Within GGA-PBEsol, the neutral point defect V_Ti (site 2 of 2) in Ti3Nb3Ir2 intermetallic [Pmm2] (32-atom cell, from the pure elements) is found to have a formation energy of 3.1 eV.

The point defect P_S in InGaSSe [C2/m] (1 in 6) was studied in r2SCAN+D3(BJ), where its lattice constant a equals 10.64 Å, its lattice constant b equals 3.880 Å, its lattice constant c equals 10.02 Å, its mean distance from the doped site to its 3 nearest neighbours equals 2.386 Å and its change in volume per atom equals -0.105 %.